First-principles data

PdB (P-1); r2SCAN meta-GGA; calculated band gap Eg 0.00 eV